Calculated properties

Crystal & Symmetry & Functional & Mean atomic volume [Å³ per atom] \\
\hline
tetragonal silver aluminum tin sulfide (AgAlSnS$_4$) & I$\bar{4}$, No. 82 & r2SCAN meta-GGA & 24.2 \\